Computed values

Cs2LiNbTe4 [Fddd]
functional: r2SCAN+rVV10
field gradient Vzz (Cs): 4.88 ×10²¹ V/m²
field gradient's asymmetry (Cs): 0.95
quadrupole coupling size (Cs): 0.405 MHz
highest NQR line (Cs): 0.078 MHz
field gradient Vzz (Li): -0.057 ×10²¹ V/m²
field gradient's asymmetry (Li): 0.22